{"compound": "orthorhombic MgSiN2", "space_group": "Pna21", "system": "(100) surface", "method": "r2SCAN+rVV10", "ionization potential [eV]": 5.0}
{"compound": "NiBe26Se27(110) surface", "space_group": "F-43m", "method": "r²SCAN", "surface energy [J/m2]": 0.5}
{"compound": "PrIn2Sn", "space_group": "P4/mmm", "system": "(111) surface", "method": "r²SCAN", "surface energy [J/m2]": 0.6}
{"compound": "Ti3ON", "space_group": "C2/m", "method": "r²SCAN", "surface energy of the lowest termination of the easiest face [J/m²]": 1.55, "work function of the lowest termination of the easiest face [eV]": 2.93}
{"compound": "GaZr4C2", "space_group": "Cmcm", "system": "chlorine interstitial", "method": "r²SCAN", "binding energy of one added Cl atom [eV]": -1.59, "volume that one added Cl atom takes up [Å³]": 14.8, "change of the cell's net moment with one Cl atom added [μB]": 0.00}
{"compound": "Nd2Hg7", "space_group": "P-3m1", "system": "(0001) surface", "method": "r²SCAN", "remark": "on (0001), O next to Nd, H to Hg and Nd", "barrier to splitting adsorbed H2O in r2SCAN [eV]": 1.05, "barrier to splitting gaseous H2O in r2SCAN [eV]": 0.66, "energy of H2O's fragments side by side in r2SCAN [eV]": 0.06, "transition-state energy for splitting H2O in r2SCAN [eV]": 0.665}
{"compound": "Fe8Co2Ga", "space_group": "C2/m", "system": "(001) surface", "method": "r²SCAN", "work function [eV]": 4.0}
{"compound": "β-Pd3Nb", "method": "r²SCAN", "formation energy [eV/atom]": -0.4}